HSE06 (partly with r2SCAN force constants) + T-matrix and Boltzmann transport run on α-Ga2O3 (R-3c), N on O's site, charge +5, N relaxed off the site, like an interstitial beside a vacancy, no free-carrier scattering, averaged over directions (remark: the same calculation in r2SCAN missed its lab check on dopants that give free carriers; the defect's scattering is probably a little low) finished: number density of defects degrading the 300 K lattice thermal conductivity by 10% = 1.4e+19 cm⁻³, number density of defects degrading the 300 K lattice thermal conductivity by 50% = 2.4e+20 cm⁻³
r2SCAN run on anatase TiO2 (I41/amd), vacancy of Ti, net spin 1 μB at charge -1 and 0 μB at charge -2, in a metastable form at charge -2 (remark: one charge is never the lowest (negative U); such barriers missed their lab check, and real ones can be far lower) finished: classical barrier for electron capture at charge state -1 (configuration-coordinate diagram) = 0.01 eV, activation barrier for capture of an electron at charge -1, Marcus model = 0.01 eV
RPBE-D3(0) on r2SCAN+rVV10 geometries run on one Br atom on free-standing graphene with a four-atom hole (one C and its three neighbours) (remark: r2SCAN+rVV10 missed the one such barrier measured; bonds of the sheet break open; partly strain, at r2SCAN+rVV10's lattice constant) finished: sheet-crossing barrier Eb referenced to the landing site = 1.81 eV, ETS for permeation (relative to the free atom) = 0.66 eV, ETS for penetration relative to ½ Br₂ = 1.78 eV, TS energy for passing through the layer relative to the pristine-layer adatom = 1.46 eV
DD-r2SCAN run on quartz (SiO₂) (P3₂21, no. 154), phosphorus-vacancy pair (P_Si–V_Si), N↑ − N↓ equivalent to 2 μB at q = +1 and 1 μB at q = 0 (remark: such values missed their lab check) finished: Eem for electron capture at q = +1 (vertical, if radiative) = 1.62 eV, optical ionization energy (vertical) for electron detrapping from charge 0 = 9.00 eV, vertical emission energy for radiative hole capture at charge state 0 = 1.58 eV, vertical photoionization energy for hole emission from charge state +1 = 8.96 eV
optB88-vdW//rev-vdW-DF2 run on CH₃OH* decomposition to CH₂OH* and H* on the (0001) face of ruthenium carrying 2.5 acetylacetonate groups per square nanometer, 1.59 nm² cell, acac: acetylacetonate (remark: the same calculation in rev-vdW-DF2 missed its lab check on clean surfaces' barriers; the barrier may be too high, as the path starts above the reactants' lowest state) finished: activation energy from the adsorbed reactant = 1.06 eV, reverse Ea relative to isolated adsorbed products = 1.06 eV, apparent activation barrier, referenced to the gas-phase reactant = 0.17 eV
r2SCAN+rVV10//rev-vdW-DF2 run on CF₃C(O)CC(CF₃)O on the (101) face of Al/Cu-terminated θ-CuAl₂ (remark: the same calculation in rev-vdW-DF2 missed its lab check) finished: E_f (vs. H₂O(g), CH₄(g), HF(g), H₂(g)) = 8.71 eV
PBEsol run on Ni at the Ru(0001)/TiN(001) coincidence interface, 1 solute per 1.01 nm², 16:11 surface unit cell match, twist angle 4.3°, TiN strain 3.1% and -0.2% (remark: the same calculation in r2SCAN missed its lab check; an idealized interface, with no sites tried inside the TiN) finished: Rice-Wang change in work of separation per solute atom, solute on the Ru fracture surface (negative if embrittling) = 0.77 eV
ωB97M-V/SMD//B3LYP-D4 run on HF-mediated scission, with H₃O⁺ present, of the Ge-Ge σ bond in GeH(GeH₃)(OH)-GeH₃ in water (cluster model of germanium), with 3 extra water molecules treated explicitly, 1 mol L⁻¹ preassembled etchant, via an associative pathway (remark: this method missed its lab check) finished: electronic energy of the product complex relative to the isolated reactants = -68.8 kJ/mol
DD-r2SCAN run on β-Si₃N₄, carbon-germanium pair (C_Si–Ge_Si), total magnetization (μB): 0 for q = -2, 1 for q = -3, metastable minimum for q = -2 (remark: one charge is never the lowest (negative U)) finished: (2−/3−) CTL above the VBM = 5.66 eV, (2−/3−) CTL below the CBM = 1.29 eV
r2SCAN run on interstitial H near the Al₂O₃–InP(001) interface (In-terminated InP), 1.5 Å into the InP from interface 2, the lower cation-terminated (001) face of InP against Al2O3, bonded to 1 P at charge +1, bonded to 2 In at charge -1 (remark: one site in one model; one charge is only metastable; the same calculation in HSE06 missed its lab check) finished: Fermi level position above the InP VBM where the stable charge state changes between +1 and 0 = 1.44 eV, Fermi level position above the InP VBM where the stable charge state changes between +1 and -1 = 1.34 eV, Fermi level position above the InP VBM where the stable charge state changes between 0 and -1 = 1.24 eV
HSE06 run on InAl₃P₄ (P4̄3m, no. 215), nickel on the indium site, ordered alloy (remark: less sure for a partly filled d or f shell; the host's gap may be too narrow; this method missed its lab check) finished: acceptor ionization energy (0/−) = 0.59 eV, (0/−) CTL below the CBM = 1.81 eV
r2SCAN+rVV10 run on isolated H atom on free-standing pristine single-layer 1H-MoS₂, at the top of the permeation barrier finished: deformation energy E_def of the sheet = 0.49 eV, net spin magnetisation = 1 Bohr magnetons